formula; symmetry; case; theory; result; measured
C₂₀H₈F₂Mn₂O₈S₂; P1̄, #2; -; rVV10; "Hill-averaged shear modulus G_H 3.97 GPa; E_Hill 10.75 GPa; ν (Hill average) 0.355"; -
Pt2ZnGe2; P-3m1; -; PET-OMat-S (machine-learned potential); "Hill-averaged shear modulus G_H 27.83 GPa; E_Hill 77.65 GPa; elastic stiffness coefficient c11 147.8 GPa; elastic stiffness coefficient c12 100.3 GPa; elastic stiffness coefficient c13 112.2 GPa; elastic stiffness coefficient c33 176.9 GPa"; -
GaMoZr₄; P4/mcc, #124; -; MACE-MPA-0 (machine-learned potential); "Hill-averaged shear modulus G_H 28.38 GPa; E_Hill 77.89 GPa; elastic stiffness coefficient c11 126.5 GPa; elastic stiffness coefficient c12 93.20 GPa; elastic stiffness coefficient c13 87.09 GPa; elastic stiffness coefficient c33 126.8 GPa"; -
CdHfO3; R-3; on the lattice of CaHfO3; MACE-MPA-0 (machine-learned potential); "Hill-averaged shear modulus G_H 36.63 GPa; E_Hill 100.1 GPa; elastic stiffness coefficient c11 229.4 GPa; elastic stiffness coefficient c12 118.6 GPa; elastic stiffness coefficient c13 72.63 GPa; elastic stiffness coefficient c33 166.4 GPa"; -
Zn₂PtMn; I4/mmm, #139; 3 GPa; SevenNet-l3i5 (machine-learned potential); "Hill-averaged shear modulus G_H 41.94 GPa; E_Hill 114.8 GPa; elastic stiffness coefficient c11 195.0 GPa; elastic stiffness coefficient c12 109.2 GPa; elastic stiffness coefficient c13 136.6 GPa; elastic stiffness coefficient c33 155.1 GPa"; -
Cu2Ga2SiGeSe8; C2; -; SevenNet-0+D3(BJ) (machine-learned potential); "Hill-averaged shear modulus G_H 18.19 GPa; E_Hill 47.49 GPa; ν (Hill average) 0.305; polycrystalline longitudinal elastic wave velocity v_l 3.533 km/s; transverse sound velocity v_t of the polycrystalline aggregate 1.871 km/s; elastic-constant Debye temperature T_D 219.6 K"; -
AuRu₂Co; P4/mmm, #123; -; PET-OMat-S (machine-learned potential); "Hill-averaged shear modulus G_H 79.98 GPa; E_Hill 213.1 GPa; elastic stiffness coefficient c11 328.6 GPa; elastic stiffness coefficient c12 149.7 GPa; elastic stiffness coefficient c13 176.2 GPa; elastic stiffness coefficient c33 250.3 GPa"; -
AgSc₅S₈; F4̄3m, #216; -; SevenNet-l3i5 (machine-learned potential); "Hill-averaged shear modulus G_H 19.28 GPa; E_Hill 53.07 GPa; elastic stiffness coefficient c11 88.34 GPa; elastic stiffness coefficient c12 62.95 GPa; elastic stiffness coefficient c44 25.52 GPa; ν (Hill average) 0.376"; -
TiCoCl₆; R3̄, #148; -; SevenNet-l3i5 (machine-learned potential); "Hill-averaged shear modulus G_H 22.90 GPa; E_Hill 48.38 GPa; elastic stiffness coefficient c11 38.66 GPa; elastic stiffness coefficient c12 -7.32 GPa; elastic stiffness coefficient c13 13.94 GPa; elastic stiffness coefficient c33 68.03 GPa"; -
Ba2CdSeO6; Fm-3m; -; r2SCAN meta-GGA; "Hill-averaged shear modulus G_H 67.63 GPa; E_Hill 172.9 GPa; elastic stiffness coefficient c11 216.2 GPa; elastic stiffness coefficient c12 87.21 GPa; elastic stiffness coefficient c44 69.78 GPa"; -
NiMn; Cmmm, #65; -; MEAM (force field); "Hill-averaged shear modulus G_H 56.90 GPa; E_Hill 152.8 GPa; ν (Hill average) 0.343; polycrystalline longitudinal elastic wave velocity v_l 5.435 km/s; transverse sound velocity v_t of the polycrystalline aggregate 2.656 km/s; elastic-constant Debye temperature T_D 391.3 K"; NiMn (L1_0, P4/mmm): Debye temperature 422 K (calorimetric, low-temperature specific heat)
BiZnRb; P4/nmm, #129; -; DFT (PBEsol); "Hill-averaged shear modulus G_H 10.20 GPa; E_Hill 26.00 GPa; elastic stiffness coefficient c11 37.63 GPa; elastic stiffness coefficient c12 14.12 GPa; elastic stiffness coefficient c13 12.50 GPa; elastic stiffness coefficient c33 23.89 GPa"; -
Mo₂Ru₂Nb₃; R3̄m, #166; -; PET-OMAD-S (machine-learned potential); "Hill-averaged shear modulus G_H 75.21 GPa; E_Hill 203.2 GPa; elastic stiffness coefficient c11 332.8 GPa; elastic stiffness coefficient c12 176.6 GPa; elastic stiffness coefficient c13 178.2 GPa; elastic stiffness coefficient c33 313.7 GPa"; -
Al₃Tl₂In₂As₇; R3m, #160; -; SevenNet-0 (machine-learned potential); "Hill-averaged shear modulus G_H 18.56 GPa; E_Hill 49.70 GPa; elastic stiffness coefficient c11 75.76 GPa; elastic stiffness coefficient c12 37.48 GPa; elastic stiffness coefficient c13 36.45 GPa; elastic stiffness coefficient c33 91.59 GPa"; -
InAu₂Co; Pmmm, #47; -; SevenNet-0 (machine-learned potential); "Hill-averaged shear modulus G_H 8.80 GPa; E_Hill 25.74 GPa; maximum zone-centre vibrational frequency of the computational cell 150.2 cm^-1; ν (Hill average) 0.463; polycrystalline longitudinal elastic wave velocity v_l 3.024 km/s; transverse sound velocity v_t of the polycrystalline aggregate 0.798 km/s"; -
ScLuCs₂Te₄; R3̄m, #166; -; DFT (PBEsol); "Hill-averaged shear modulus G_H 18.51 GPa; E_Hill 46.39 GPa; elastic stiffness coefficient c11 54.17 GPa; elastic stiffness coefficient c12 15.50 GPa; elastic stiffness coefficient c13 20.31 GPa"; -
Hf4Co; Ibam; -; MACE-MPA-0 (machine-learned potential); "Hill-averaged shear modulus G_H 31.78 GPa; E_Hill 86.48 GPa; ν (Hill average) 0.361; polycrystalline longitudinal elastic wave velocity v_l 3.354 km/s; transverse sound velocity v_t of the polycrystalline aggregate 1.566 km/s; elastic-constant Debye temperature T_D 194.0 K"; -
Zr₂Sc₂O₇; Fd3̄m, #227; -; SevenNet-l3i5 (machine-learned potential); "Hill-averaged shear modulus G_H 70.64 GPa; E_Hill 184.6 GPa; elastic stiffness coefficient c11 309.3 GPa; elastic stiffness coefficient c12 83.49 GPa; elastic stiffness coefficient c44 51.12 GPa; ν (Hill average) 0.306"; -
Al₄CuNi; C2/m, #12; -; PET-OMat-S (machine-learned potential); "Hill-averaged shear modulus G_H 40.22 GPa; E_Hill 107.4 GPa; ν (Hill average) 0.335; polycrystalline longitudinal elastic wave velocity v_l 5.944 km/s; transverse sound velocity v_t of the polycrystalline aggregate 2.962 km/s; elastic-constant Debye temperature T_D 411.6 K"; -
Al₄CuAg₃Te₈; P4̄, #81; -; PET-OMat-S+D3(BJ) (machine-learned potential); "Hill-averaged shear modulus G_H 16.37 GPa; E_Hill 44.32 GPa; elastic stiffness coefficient c11 65.47 GPa; elastic stiffness coefficient c12 43.74 GPa; elastic stiffness coefficient c13 43.97 GPa; elastic stiffness coefficient c33 60.98 GPa"; -
Au₂RbAs; Cmcm, #63; -; PET-MAD-S 1.6+D3(BJ) (machine-learned potential); "Hill-averaged shear modulus G_H 8.72 GPa; E_Hill 23.50 GPa; ν (Hill average) 0.348; polycrystalline longitudinal elastic wave velocity v_l 2.199 km/s; transverse sound velocity v_t of the polycrystalline aggregate 1.063 km/s; elastic-constant Debye temperature T_D 114.7 K"; -
Al5Ga3P4As4; Cm; -; DFT (PBEsol); "Hill-averaged shear modulus G_H 40.94 GPa; E_Hill 103.1 GPa; ν (Hill average) 0.259; Vickers hardness (empirical model) 6.182 GPa; polycrystalline longitudinal elastic wave velocity v_l 5.893 km/s"; -
Nb₃Ta₂; I4/mmm, #139; at the lattice parameters of Ta₂Mo₃; PET-OMat-S (machine-learned potential); "Hill-averaged shear modulus G_H 27.81 GPa; E_Hill 80.53 GPa; elastic stiffness coefficient c11 326.1 GPa; elastic stiffness coefficient c12 224.7 GPa; elastic stiffness coefficient c13 224.1 GPa; elastic stiffness coefficient c33 325.7 GPa"; -
barium aluminum niobate; Fm3̄m, #225; -; DFT (PBEsol); "Hill-averaged shear modulus G_H 104.5 GPa; E_Hill 261.2 GPa; elastic stiffness coefficient c11 275.7 GPa; elastic stiffness coefficient c12 122.7 GPa; elastic stiffness coefficient c44 128.9 GPa"; -